Computed values

DFT (PBE) run on tantalum monocarbide (TaC), (001) film, roughly 11 Å in thickness, outermost Ta sites occupied by Zr finished: average distance from each atom to its closest neighbor = 2.233 angstrom, thickness excluding van der Waals radii = 9.046 angstrom, distance from a substituted site to the nearest host atom in the film = 2.227 angstrom
DFT (PBE) run on dicopper antimonide (Cu2Sb) (space group No. 129), Co-on-Cu substitution (12-fold site), (001)-oriented, in-plane biaxial strain of -1.5%, 1 of 16 sites doped (remark: doubtful) finished: total magnetization of the cell = 0.671 μB, highest spin magnetic moment among all atomic sites = 0.603 μB
r2SCAN meta-GGA run on YSi2TaO8 (space group No. 119), neutral Ta antisite on the Si site (site 2 of 2), 36-atom host supercell, chemical potentials taken from the elemental phases finished: defect formation enthalpy ΔHf = 2.7 eV
DFT (PBE) run on zinc-blende GaAs (space group F-43m), (110) surface, 10.0 Å film finished: valence band maximum below the vacuum level = 4.9 eV [measured: ionisation energy 5.56 eV ((110) face)]
HSEsol run on InGaSSe (space group P-3m1), sheet, 3 layers finished: computed energy gap = 1.7 eV
DFT (PBEsol) run on Hf3Ge2(100) surface (space group No. 127), thickness t = 10.7 Å finished: surface energy = 2.4 J/m2
DFT (PBEsol) run on TaSiC2 (space group No. 115), N-on-C substitution, substituted fraction x = 1/16 (remark: doubtful: it includes the strain energy of another functional's geometry) finished: substitution energy = -2.1 eV
WC run on ZrSn2Se3S3, sheet (remark: doubtful) finished: electron affinity χ = 5.7 eV